Calculated properties

Calculations on TaS₅ (P2₁/m, no. 11) with rev-vdW-DF2 yield a mass per unit volume of 4.44 g/cc, a decomposition energy (negative if stable) of 86 meV per atom and an electronic density of states at the Fermi level N(EF) of 0.30 per eV per atom.

With DFT-r2SCAN, we obtain for ZnO (F4̄3m, no. 216) a mass per unit volume of 5.71 g/cc. Experimentally, ZnO (P63mc) has a density of 5.66 g/cm³ (300 K).